Calculated properties

formula & space group & case & theory & remark & binding energy to the dislocation (positive if they attract, Fermi level 0.74 eV above the valence band) [eV] & binding energy to the dislocation (positive if they attract, Fermi level 2.27 eV above the valence band) [eV] \\
\hline
SiC & P6₃mc & P on the Si sublattice at the C-terminated core of the Frank partial dislocation of vacancy character, 4H polytype, b = 1/4[0001], line direction ⟨11-20⟩, fault plane (0001), lowest-energy core found, one defect every 12.3 Å along the line & HSE06 on r2SCAN geometries & the same calculation in r2SCAN missed its lab check in Si & 0.62 & 0.62 \\